First-principles data

Crystal & Case & Method & Remark & Result \\
\hline
amorphous In-Ga-Zn oxide (In:Ga:Zn = 1:1:2) & O atom (bonded to 2 In and 1 Zn; 3.23 Å from the defect) at an O vacancy holding one H (charge +1; as H on metal; the missing O was bonded to 1 In and 2 Zn; nearest metals Zn at 1.8 Å, Zn at 1.9 Å, In at 2.8 Å, Zn at 2.8 Å and Zn at 3.3 Å) & LAK on r²SCAN geometries & such values missed their lab check; a learned potential made the glass & ¹⁷O NMR quadrupolar coupling parameter C_Q 4.31 MHz \\
amorphous oxide of In and Ga in the atomic ratio 1:2 & O atom (bonded to 3 Ga; 3.96 Å from the defect) at interstitial H (charge +1; as a hydroxyl; nearest metals Ga at 2.4 Å, Ga at 2.5 Å, In at 2.6 Å, In at 2.9 Å and In at 3.1 Å) & LAK on r²SCAN geometries & such values missed their lab check; a learned potential made the glass & ¹⁷O NMR quadrupolar coupling parameter C_Q 6.01 MHz \\
amorphous In-Ga-Zn oxide (In:Ga:Zn = 5:1:3) & O atom (bonded to 2 In and 1 Zn at 1.98 to 2.11 Å), defect-free, quenched sample 1 & r2SCAN meta-GGA & such values missed their lab check; a learned potential made the glass & ¹⁷O NMR quadrupolar coupling parameter C_Q 5.44 MHz; EFG asymmetry parameter η 0.28 \\
low-density a-InGaZnO4 model with ρ = 5.24 g·cm⁻³ & O atom (bonded to 1 Ga and 3 Zn; 3.85 Å from the defect) at interstitial H (charge +1; as a hydroxyl; nearest metals Zn at 2.6 Å, In at 2.6 Å, In at 2.7 Å, Zn at 2.9 Å and Zn at 3.1 Å) & HSE06 on r²SCAN geometries & such values missed their lab check; a learned potential made the glass & ¹⁷O NMR quadrupolar coupling parameter C_Q 2.41 MHz \\